r²SCAN gives α-YAl3 an energy below which phonons contribute half of the electrical resistivity at 77 K of 17 meV.
r²SCAN predicts that monoclinic Sc2Ti2N3 (space group C2/m, monoclinic) has an energy below which phonons contribute half of the electrical resistivity at 77 K of 28 meV.
PBEsol+SOC gives Hf5MnZn4 (space group P4/mmm) an energy below which phonons contribute half of the electrical resistivity at 77 K of 12 meV.
r²SCAN gives hexagonal DyCuCd (space group P-62m, hexagonal) an energy below which phonons contribute half of the electrical resistivity at 77 K of 9.8 meV.
PBEsol+SOC gives trigonal HgSb2 (space group P-3m1, trigonal) an energy below which phonons contribute half of the electrical resistivity at 77 K of 6.1 meV.
r²SCAN predicts that orthorhombic SrAg2Al5 (space group Immm, orthorhombic) has an energy below which phonons contribute half of the electrical resistivity at 77 K of 11 meV.
r²SCAN predicts that cubic TaW7 (space group Im-3m, cubic) has an energy below which phonons contribute half of the electrical resistivity at 77 K of 20 meV.
r²SCAN predicts that cubic BaIrP (space group P2_13, cubic) has an energy below which phonons contribute half of the electrical resistivity at 77 K of 11 meV.
PBEsol+SOC gives tetragonal Hf2Ga (space group I4/mcm, tetragonal) an energy below which phonons contribute half of the electrical resistivity at 77 K of 11 meV.
r²SCAN gives LiAg2Ge (space group Fm-3m) an energy below which phonons contribute half of the electrical resistivity at 77 K of 6.9 meV.
PBEsol+SOC predicts that IrB (space group Cmcm) has an energy below which phonons contribute half of the electrical resistivity at 77 K of 10 meV.
r²SCAN predicts that Mg (space group Im-3m) has an energy below which phonons contribute half of the electrical resistivity at 77 K of 5.3 meV.
r²SCAN predicts that tetragonal Ti4Ru5Zn (space group P4/mmm, tetragonal) has an energy below which phonons contribute half of the electrical resistivity at 77 K of 17 meV.
r²SCAN predicts that orthorhombic Sc5MgZn6 (space group Immm, orthorhombic) has an energy below which phonons contribute half of the electrical resistivity at 77 K of 10 meV.
r²SCAN gives hexagonal YPt2Sn (space group P6_3/mmc, hexagonal) an energy below which phonons contribute half of the electrical resistivity at 77 K of 11 meV.
r²SCAN gives tetragonal ZrGa (space group I4_1/amd, tetragonal) an energy below which phonons contribute half of the electrical resistivity at 77 K of 15 meV.